First-principles data

r2SCAN gives an O atom (bonded to 3 In and 1 Ga at 1.89 to 2.50 Å) in am-InGaZnO4 (defect-free, quenched sample 7) (remark: such values missed their lab check; a learned potential made the glass) an oxygen-17 quadrupolar coupling C_Q of -4.04 MHz and a quadrupolar asymmetry parameter ηQ of 0.75.